compound; case; theory; remark; result
baddeleyite (ZrO2); nearest-neighbor Sc(Zr)–Ti(Zr) pair, charge 0, spin 1/2, about C1 symmetry, nucleus: Zr with 7 O at 2.04 to 2.26 Å, 2.18 Å from the atom with the most spin; r2SCAN on HSE06 geometries; a lower, rearranged state exists; "quadrupole coupling eQVzz/h of ⁹¹Zr 12.4 MHz; net spin on the atom (in its Voronoi cell) -0.013 electrons"
aniline adsorbed on hydroxylated α-Al2O3(0001), with 5.1 terminal OH and 5.1 bridging OH per nm²; coverage 0.73 per nm², intact; RPBE-D3//r2SCAN+rVV10; "not checked against measurements; at best metastable, as a reacted form is lower in r2SCAN+rVV10; a bond of the surface opens"; adsorption energy (negative if bound) -1.09 eV
interstitial O near the interface of amorphous HfO2 on amorphous InGaZn4O7; 1.0 Å into the amorphous InGaZn4O7 from interface 2, bonded to 2 O at charge +2, bonded to 2 Hf + 1 Zn at charge -2; HISS; "one site in one model; includes a wider rearrangement of the stack; the defect moves or rebonds away from this site; not converged with the cell's size; its depth differs with its charge; the same calculation in HSE06 missed its lab check"; effective correlation energy U (charge -1) -1.36 eV
single W adatom on the W_0.75Zr_0.25 surface alloy on W(110) (alloyed in the top layer only); -; r2SCAN+rVV10; the added element's arrangement is assumed; "distance to the nearest W atom (at the easiest hop's saddle) 2.29 Å; height above the clean surface's outermost atom (at the easiest hop's saddle) 1.66 Å; Bader charge (at the easiest hop's saddle) -0.34 e; magnitude of its Hirshfeld spin moment (at the easiest hop's saddle) 0.30 μB"